Computed values

| compound | symmetry | theory | formation energy per atom [eV per atom] |
|---|---|---|---|
| tetragonal Ba1 Cu1 Ga1 | P4/nmm | r2SCAN | -0.27 |
| tetragonal Au2 O4 Zn1 | I41/amd | HSE06+D3 | -0.31 |